Relaxed structures from a DFT study of HfH(cyclo[CCHCHCHCH])Cp(NH)Cl adsorbed on Hf/N-terminated HfN(100)

They can include metastable forms and reference structures, such as a clean host or a free molecule. Learned potentials proposed many of the starting structures, and made any amorphous part.

A slab (C10ClH11Hf61N61), relaxed in rev-vdW-DF2 with the first 60 atoms held:
144
Lattice="13.205 0 0 -6.2141 11.6514 0 0 0 25" pbc="T T F"
N 0.01 0 6
Hf 8.166 0.388 6
N 3.117 0.777 6
Hf 11.273 1.165 6
N 6.224 1.554 6
Hf 1.175 1.942 6
N 9.331 2.33 6
Hf 4.282 2.719 6
N -0.767 3.107 6
Hf 7.389 3.495 6
N 2.34 3.884 6
Hf 10.496 4.272 6
N 5.447 4.661 6
Hf 0.398 5.049 6
N 8.554 5.437 6
Hf 3.505 5.826 6
N -1.544 6.214 6
Hf 6.613 6.603 6
N 1.563 6.991 6
Hf -3.485 7.379 6
N 4.671 7.768 6
Hf -0.378 8.156 6
N 7.778 8.544 6
Hf 2.729 8.933 6
N -2.32 9.321 6
Hf 5.836 9.71 6
N 0.787 10.098 6
Hf -4.262 10.486 6
N 3.894 10.875 6
Hf -1.155 11.263 6
Hf 0.01 0 8.265
N 8.166 0.388 8.265
Hf 3.117 0.777 8.265
N 11.273 1.165 8.265
Hf 6.224 1.554 8.265
N 1.175 1.942 8.265
Hf 9.331 2.33 8.265
N 4.282 2.719 8.265
Hf -0.767 3.107 8.265
N 7.389 3.495 8.265
Hf 2.34 3.884 8.265
N 10.496 4.272 8.265
Hf 5.447 4.661 8.265
N 0.398 5.049 8.265
Hf 8.554 5.437 8.265
N 3.505 5.826 8.265
Hf -1.544 6.214 8.265
N 6.613 6.603 8.265
Hf 1.563 6.991 8.265
N -3.485 7.379 8.265
Hf 4.671 7.768 8.265
N -0.378 8.156 8.265
Hf 7.778 8.544 8.265
N 2.729 8.933 8.265
Hf -2.32 9.321 8.265
N 5.836 9.71 8.265
Hf 0.787 10.098 8.265
N -4.262 10.486 8.265
Hf 3.894 10.875 8.265
N -1.155 11.263 8.265
Hf 8.153 0.397 10.527
Hf 11.277 1.17 10.532
Hf 1.197 1.945 10.518
Hf 7.358 3.494 10.527
Hf 10.499 4.271 10.534
Hf 0.406 5.043 10.482
Hf 3.52 5.801 10.511
Hf 6.6 6.577 10.529
Hf -3.486 7.379 10.525
Hf -0.379 8.156 10.532
Hf 2.726 8.929 10.531
Hf 5.837 9.71 10.522
Hf -4.25 10.502 10.541
Hf -1.163 11.287 10.53
N 0.017 0.008 10.569
N 3.123 0.787 10.58
N 6.22 1.557 10.58
N 9.325 2.335 10.582
Hf 4.29 2.727 10.57
N -0.757 3.107 10.596
N 2.343 3.883 10.565
N 5.444 4.655 10.597
N 8.549 5.43 10.575
N -1.542 6.213 10.576
N 1.568 6.983 10.603
N 4.667 7.758 10.572
N 7.774 8.539 10.572
N -2.316 9.329 10.573
N 0.78 10.1 10.573
N 3.891 10.878 10.562
N 1.169 1.924 12.749
Hf 9.347 2.327 12.719
N 0.377 5.065 12.654
Hf 8.568 5.442 12.714
N 3.51 5.843 12.729
Hf -1.537 6.208 12.73
Hf 4.668 7.787 12.707
Hf 7.783 8.55 12.711
Hf -2.323 9.313 12.718
Hf 0.793 10.089 12.716
Hf 3.894 10.874 12.71
Hf 6.991 11.643 12.712
N 8.181 0.382 12.821
Hf 6.253 1.527 12.828
Hf -0.75 3.13 12.785
N 7.403 3.503 12.796
Hf 2.295 3.904 12.807
N 6.613 6.604 12.835
Hf 1.548 6.969 12.776
N -1.158 11.245 12.796
Hf 3.102 0.774 12.856
N 11.282 1.169 12.866
N 4.265 2.743 12.949
N 10.496 4.273 12.858
N -3.488 7.38 12.864
N -0.377 8.152 12.854
N 2.729 8.922 12.867
N 5.837 9.707 12.86
N -4.266 10.481 12.86
Hf 5.438 4.677 13.041
H 3.157 1.151 14.829
C 1.919 4.052 15.081
N 5.167 4.507 15.083
H 0.325 2.483 15.327
C 0.57 3.549 15.256
C 1.785 5.476 15.298
Cl 6.238 1.361 15.351
H 2.64 6.157 15.369
Hf 3.961 2.916 15.528
C -0.309 4.604 15.599
C 0.446 5.804 15.622
H 5.585 5.098 15.806
H -1.361 4.502 15.874
H 0.077 6.789 15.914
H 2.047 1.206 17.436
H 4.676 0.657 17.622
C 2.841 1.932 17.587
C 4.225 1.642 17.69
C 2.68 3.337 17.694
H 1.739 3.877 17.66
C 4.922 2.869 17.844
C 3.964 3.916 17.845
H 6 2.984 17.919
H 4.171 4.979 17.937

A slab (C10ClH11Hf61N61), relaxed in rev-vdW-DF2 with the first 60 atoms held:
144
Lattice="13.205 0 0 -6.2141 11.6514 0 0 0 25" pbc="T T F"
N 0.01 0 6
Hf 8.166 0.388 6
N 3.117 0.777 6
Hf 11.273 1.165 6
N 6.224 1.554 6
Hf 1.175 1.942 6
N 9.331 2.33 6
Hf 4.282 2.719 6
N -0.767 3.107 6
Hf 7.389 3.495 6
N 2.34 3.884 6
Hf 10.496 4.272 6
N 5.447 4.661 6
Hf 0.398 5.049 6
N 8.554 5.437 6
Hf 3.505 5.826 6
N -1.544 6.214 6
Hf 6.613 6.603 6
N 1.563 6.991 6
Hf -3.485 7.379 6
N 4.671 7.768 6
Hf -0.378 8.156 6
N 7.778 8.544 6
Hf 2.729 8.933 6
N -2.32 9.321 6
Hf 5.836 9.71 6
N 0.787 10.098 6
Hf -4.262 10.486 6
N 3.894 10.875 6
Hf -1.155 11.263 6
Hf 0.01 0 8.265
N 8.166 0.388 8.265
Hf 3.117 0.777 8.265
N 11.273 1.165 8.265
Hf 6.224 1.554 8.265
N 1.175 1.942 8.265
Hf 9.331 2.33 8.265
N 4.282 2.719 8.265
Hf -0.767 3.107 8.265
N 7.389 3.495 8.265
Hf 2.34 3.884 8.265
N 10.496 4.272 8.265
Hf 5.447 4.661 8.265
N 0.398 5.049 8.265
Hf 8.554 5.437 8.265
N 3.505 5.826 8.265
Hf -1.544 6.214 8.265
N 6.613 6.603 8.265
Hf 1.563 6.991 8.265
N -3.485 7.379 8.265
Hf 4.671 7.768 8.265
N -0.378 8.156 8.265
Hf 7.778 8.544 8.265
N 2.729 8.933 8.265
Hf -2.32 9.321 8.265
N 5.836 9.71 8.265
Hf 0.787 10.098 8.265
N -4.262 10.486 8.265
Hf 3.894 10.875 8.265
N -1.155 11.263 8.265
Hf 8.161 0.391 10.525
Hf 11.256 1.162 10.521
Hf 1.197 1.937 10.506
Hf 4.287 2.705 10.536
Hf 7.38 3.495 10.523
Hf 10.494 4.283 10.527
Hf 0.411 5.037 10.543
Hf 3.512 5.793 10.538
Hf 6.607 6.591 10.532
Hf -3.462 7.422 10.535
Hf -0.412 8.175 10.53
Hf 2.731 8.918 10.532
Hf 5.827 9.696 10.528
Hf -4.221 10.494 10.52
Hf -1.183 11.264 10.51
N 3.117 0.788 10.649
N 6.224 1.549 10.567
N 9.323 2.336 10.557
N -0.767 3.099 10.567
N 2.346 3.865 10.633
N 5.448 4.646 10.574
N 8.56 5.455 10.578
N -1.538 6.219 10.584
N 1.557 6.986 10.592
N 4.668 7.745 10.559
N 7.782 8.555 10.578
N -2.318 9.335 10.639
N 0.784 10.098 10.571
N 3.885 10.867 10.554
N -6.2 11.649 10.579
N -1.113 11.288 12.642
N 1.074 1.901 12.693
Hf 9.343 2.329 12.705
N 4.362 2.723 12.741
Hf -0.794 3.113 12.707
Hf 8.558 5.431 12.714
Hf -1.554 6.243 12.727
Hf 1.579 6.969 12.727
Hf 4.67 7.77 12.712
Hf 7.782 8.541 12.711
Hf 0.778 10.086 12.712
N -4.295 10.504 12.743
Hf 3.883 10.86 12.706
Hf 6.954 11.641 12.7
N 8.174 0.376 12.846
Hf 6.264 1.546 12.805
N 7.413 3.5 12.802
Hf 5.467 4.673 12.808
N 3.488 5.798 12.846
N -3.476 7.415 12.819
N -0.383 8.166 12.798
N 11.265 1.157 12.854
Hf 2.349 3.811 12.901
N 10.492 4.289 12.862
N 0.402 5.032 12.873
N 6.626 6.611 12.852
N 2.716 8.918 12.865
N 5.835 9.697 12.865
Hf 3.107 0.802 12.981
Hf -2.315 9.45 13.27
N 2.646 2.452 14.724
H 6.082 1.46 14.832
C -2.3 11.213 15.088
H 1.727 2.301 15.163
C -1.152 10.312 15.24
H -0.106 10.64 15.202
Cl 5.413 4.327 15.401
C -3.412 10.374 15.461
H -4.455 10.691 15.454
C -1.577 9.02 15.648
Hf 4.349 1.915 15.674
C -2.997 9.055 15.747
H -0.938 8.164 15.857
H -3.641 8.213 15.998
H 1.973 1.187 17.617
C 3.014 1.475 17.745
H -2.143 11.155 17.744
C 4.119 0.586 17.807
H 2.919 3.713 17.838
C 3.509 2.8 17.869
H 6.313 0.973 18.029
C 5.299 1.36 17.961
C 4.919 2.726 18.011
H 5.593 3.571 18.105

A slab (C10ClH11Hf61N61), relaxed in rev-vdW-DF2 with the first 60 atoms held:
144
Lattice="13.205 0 0 -6.2141 11.6514 0 0 0 25" pbc="T T F"
N 0.01 0 6
Hf 8.166 0.388 6
N 3.117 0.777 6
Hf 11.273 1.165 6
N 6.224 1.554 6
Hf 1.175 1.942 6
N 9.331 2.33 6
Hf 4.282 2.719 6
N -0.767 3.107 6
Hf 7.389 3.495 6
N 2.34 3.884 6
Hf 10.496 4.272 6
N 5.447 4.661 6
Hf 0.398 5.049 6
N 8.554 5.437 6
Hf 3.505 5.826 6
N -1.544 6.214 6
Hf 6.613 6.603 6
N 1.563 6.991 6
Hf -3.485 7.379 6
N 4.671 7.768 6
Hf -0.378 8.156 6
N 7.778 8.544 6
Hf 2.729 8.933 6
N -2.32 9.321 6
Hf 5.836 9.71 6
N 0.787 10.098 6
Hf -4.262 10.486 6
N 3.894 10.875 6
Hf -1.155 11.263 6
Hf 0.01 0 8.265
N 8.166 0.388 8.265
Hf 3.117 0.777 8.265
N 11.273 1.165 8.265
Hf 6.224 1.554 8.265
N 1.175 1.942 8.265
Hf 9.331 2.33 8.265
N 4.282 2.719 8.265
Hf -0.767 3.107 8.265
N 7.389 3.495 8.265
Hf 2.34 3.884 8.265
N 10.496 4.272 8.265
Hf 5.447 4.661 8.265
N 0.398 5.049 8.265
Hf 8.554 5.437 8.265
N 3.505 5.826 8.265
Hf -1.544 6.214 8.265
N 6.613 6.603 8.265
Hf 1.563 6.991 8.265
N -3.485 7.379 8.265
Hf 4.671 7.768 8.265
N -0.378 8.156 8.265
Hf 7.778 8.544 8.265
N 2.729 8.933 8.265
Hf -2.32 9.321 8.265
N 5.836 9.71 8.265
Hf 0.787 10.098 8.265
N -4.262 10.486 8.265
Hf 3.894 10.875 8.265
N -1.155 11.263 8.265
Hf 8.188 0.393 10.527
Hf 11.26 1.153 10.53
Hf 1.173 1.937 10.487
Hf 4.284 2.725 10.532
Hf 7.402 3.485 10.521
Hf 10.492 4.243 10.528
Hf 0.395 5.033 10.527
Hf 3.519 5.852 10.538
Hf -3.495 7.377 10.526
Hf -0.39 8.147 10.517
Hf 2.756 8.937 10.511
Hf -4.268 10.481 10.515
Hf -1.162 11.275 10.524
N 0.01 0.006 10.559
N 3.114 0.782 10.592
N 6.231 1.553 10.575
N 9.331 2.324 10.608
N -0.769 3.089 10.607
N 2.344 3.892 10.577
N 5.457 4.669 10.586
N 8.55 5.433 10.575
N -1.551 6.194 10.569
Hf 6.602 6.635 10.55
N 1.562 6.992 10.573
N 4.673 7.791 10.646
N 7.788 8.552 10.553
N -2.323 9.323 10.565
Hf 5.854 9.718 10.571
N 0.789 10.098 10.569
N 3.901 10.865 10.63
Hf 6.211 1.553 12.718
N 1.197 1.974 12.667
Hf 2.343 3.878 12.729
Hf 5.441 4.679 12.726
Hf 8.561 5.424 12.714
Hf -1.548 6.201 12.711
Hf 1.543 6.971 12.71
N 2.605 8.904 12.687
Hf -2.303 9.319 12.704
Hf 0.758 10.09 12.696
N -4.219 10.489 12.73
Hf 0.073 0.052 12.815
N 8.162 0.358 12.813
Hf 3.105 0.799 12.777
N 11.245 1.141 12.756
Hf -0.74 3.096 12.793
N 7.376 3.501 12.797
N 10.504 4.258 12.829
N 6.61 6.584 12.835
Hf 7.827 8.515 12.808
N 5.981 9.766 12.82
Hf 9.324 2.323 12.918
N 4.29 2.734 12.855
N 0.402 5.037 12.857
N 3.512 5.865 12.876
N -3.461 7.361 12.853
Hf 4.655 7.858 12.913
N -0.382 8.144 12.85
Hf 3.887 10.841 12.898
N -1.167 11.264 12.873
N 4.27 9.502 14.639
H 7.692 8.675 14.759
C 0.171 0.307 15.107
C 1.606 0.453 15.306
C -0.338 1.657 15.292
H 3.474 9.299 15.254
Hf 6.224 9.83 15.259
H 11.803 1.9 15.367
Cl 9.208 2.294 15.383
H -3.908 11.265 15.368
C 1.926 1.793 15.636
C 0.72 2.536 15.629
H 2.909 2.163 15.933
H 0.61 3.582 15.923
H 7.247 7.292 16.915
H 4.609 7.794 17.096
C 6.792 8.252 17.148
C 5.407 8.516 17.246
C 7.49 9.47 17.396
H -4.636 9.601 17.377
C 5.242 9.898 17.548
H 4.296 10.419 17.676
C 6.532 10.48 17.66
H 6.746 11.522 17.879
